Computed values

| Formula | Symmetry | Case | Functional | Total magnetic moment per atom [μB per atom] |
|---|---|---|---|---|
| trigonal CoCu | P3m1, trigonal | under an applied pressure of 2 GPa | LAK | 0.88 |
| tetragonal Sc$_{5}$CoGa$_{4}$ | P4/mmm, tetragonal | -3% isotropic strain within the (001) plane | vdW-DF2 | 0.06 |